Calculated properties

formula; space group; case; functional; remark; result
WSi2; I4/mmm, no. 139; freestanding 1.26-nm-diameter nanowire oriented along the [110] direction, 42 atoms per repeat, as W14Si28; RPBE on rescaled r2SCAN geometries; not checked against measurements; "excess energy with respect to bulk at 0 K 0.604 eV per atom; surface excess energy based on nominal area at 0 K 2.22 J/m2"
gaseous RuI2; -; name: ruthenium diiodide; r2SCAN-D4//ωB97X-D3(BJ); "not checked against measurements; probably a little low, as the bonds to iodine come out too short"; "vertical electron affinity 2.67 eV; negative-ion vertical detachment energy 2.74 eV"
first transition state for Si-N bond breaking in silicon nitride wet etching (cluster model Si(NH2)F2-N(SiH3)2, aqueous, H2O attack assisted by H3PO4); -; "3 further explicit waters, etchant at 1 mol/L, associative path; at this point: Si-O forms"; ωB97M-V/SMD//B3LYP-D4; -; "Wiberg bond index of the Si–N bond to the leaving group 0.77; partial charge on the central Si from IAO population analysis 1.91 e; IAO charge on the leaving N -1.34 e; Si-O Wiberg bond order (forming bond) 0.13"
OH-terminated amorphous SiO2 (4.1 OH nm⁻²); -; "band of the antisymmetric deformation of CH3 bonded to N (mixed with the umbrella of CH3 bonded to N; 8 modes per cell) at the reacting site after the step O-H* + SiMe2(NMe2)2 → O-SiMe(NMe2)2* + CH4, 1.5 nm² cell"; rev-vdW-DF2; "not checked against measurements; one small patch, and a learned potential made the glass; the product may have lower forms"; infrared intensity per cell for polarization perpendicular to the surface 18 km/mol